Simulation summary

| crystal | space group | case | theory | result |
|---|---|---|---|---|
| La8IrSe4S3 | R-3m | (01-12) surface, ending in La4Se2S2 over La4IrSe2S and, on the other side, ending in La4IrSe2S over La4Se2S2 | r²SCAN+rVV10 | avg. surface energy γ_s 0.80 J m⁻²; average of the principal surface stresses (mean of both faces, tension positive) 1.2 N/m |
| Pb2ZrTiO6 | R3m | Cr on Pb's site, site 3a at 0 0 0 | HSE06 | zero-phonon line (ZPL) for electron capture at q = +1 2.01 eV; lattice relaxation energy for electron capture by the +1 charge state 1.91 eV; average phonon energy ⟨ħω⟩ for electron trapping at a defect of charge +1 44 meV; classical barrier for nonradiative electron capture in the +1 charge state 0.00 eV |